DFT (LDA) run on Zn₂SSe [R3m, #160] (remark: without LO-TO splitting) finished: highest optical phonon frequency at Γ = 318 cm-1
DFT (PBEsol) run on WGe₂ [I4/mmm, #139], on the lattice of WSi2 (remark: without LO-TO splitting) finished: highest optical phonon frequency at Γ = 326 cm-1